Simulation summary

## SrMg3SiN4 (space group I41/a), Co on Mg's site, site 16f at 0.02 0.41 0.56
r²SCAN with HSE06 band edges results
number of singly occupied orbitals in the +1 charge state: 4
number of singly occupied orbitals in the 0 charge state: 3
number of singly occupied orbitals in the -1 charge state: 2
number of singly occupied orbitals in the -2 charge state: 1

## Ba3SnTeS4 (space group Cmcm), Sn antisite on the Ba site (SnBa), crystallographic site 4c, frac. coords. [0, 0.05, 0.25]
r²SCAN+rVV10 with HSE06 band edges results
remark: further charges may be stable; From another starting structure this defect rearranged the whole cell, so a lower form exists, its energies are upper limits, and its levels may be wrong
number of singly occupied orbitals in the +2 charge state: 0.00
number of singly occupied orbitals in the +1 charge state: 1
number of singly occupied orbitals in the 0 charge state: 0.00